Calculated properties

| formula | system | theory | remark | result |
|---|---|---|---|---|
| reaction Al(C2H5)(Cp)* → Al(Cp)* + C2H5* on Al-terminated θ-CuAl2(001) | - | harmonic transition-state theory on optB88-vdW//rev-vdW-DF2 | the same calculation in rev-vdW-DF2 missed its lab check on barriers; the path may not begin at the reactant's pose | lg(k$_{rev}$/s⁻¹) at 300 °C, site-normalised, unit coverages 7.4 |
| a free-standing (110) film of 5 cation layers cut from monoclinic (P21/c) HfO2 | bare | one-shot HSE06 on r2SCAN+rVV10 orbitals and geometries | this method missed its lab check; the k-mesh can miss a band edge | ionization energy from the bulk VBM at the surface with the higher vacuum level 6.99 eV; ionisation energy from the bulk band edge (face with the lower vacuum level) 6.95 eV |
| gaseous POCl | name: chlorooxophosphorus | ωB97M-V//ωB97X-D3(BJ) | not checked against measurements | IP_vert 11.23 eV; first adiabatic ionization energy 11.04 eV; vertical electron affinity 0.94 eV; adiabatic electron affinity 1.28 eV; vertical detachment energy (VDE) of the anion 1.59 eV |
| Si$_{32}$C$_{16}$O$_{48}$H$_{32}$ model of organosilicate glass (SiCOH) in which one bridge in four is CH$_{2}$ | one He atom, passing through a ring of 7 Si and 7 O at one periodic cell's bottleneck, centred 2.46 Å from the nearest atom of the undisturbed structure, closest contact 2.52 Å between He of the gas and O of the glass | transition-state theory on r2SCAN+rVV10 | not checked against measurements; the glass is a bond-switching model; uncertain by an order of magnitude or more; a real film may be far more permeable | log₁₀[P/(mol m⁻¹ s⁻¹ Pa⁻¹)] (that cell, dilute gas, 25 °C) -14.7; log₁₀[P/(mol m⁻¹ s⁻¹ Pa⁻¹)] (that cell, dilute gas, 200 °C) -14.1; log₁₀[P/(mol m⁻¹ s⁻¹ Pa⁻¹)] (that cell, dilute gas, 400 °C) -13.7 |